[r2SCAN meta-GGA] phosphorus oxynitride (PON) (Cc): conduction-band effective mass 9° off the bc-plane normal = 0.70 m0, effective mass of electrons along the crystallographic b axis = 0.99 m0, conduction-band effective mass at 9° from the c axis = 1.2 m0
[r2SCAN meta-GGA] Ni5Ge2 (P63cm): Fermi-level density of states = 0.59 per eV per atom
[r2SCAN meta-GGA] Li2NiAl8 (P4/mmm): lightness in the CIE L*a*b* color space = 87, CIELAB a* = 3, CIELAB b* = 0.00, CIE 1976 a,b chroma = 3
[r2SCAN meta-GGA] NpLi₂NaS₄ (I-4m2): electron effective mass in the ab plane = 3.3 m0, conduction-band effective mass along c = 4.6 m0
[r2SCAN meta-GGA] Y₂TlK₃O₆ (C2/m): volume per atom = 15.9 A^3/atom
[r2SCAN + SOC] C₁₃H₁₃NOS (Pc): r2SCAN+SOC band gap = 3.39 eV
[r2SCAN+rVV10] Pb₃SbCl₃ (P2₁/m): main component Vzz of the EFG tensor at Sb = -3.71 ×10²¹ V/m², asymmetry parameter of the electric field gradient at Sb = 0.76, Sb quadrupolar coupling constant CQ (absolute value) = 48.7 MHz, frequency of the uppermost Sb NQR line = 13.4 MHz
[r2SCAN+U+rVV10] CrFeCsCl₆ (C2): electron effective mass = 39.00 m0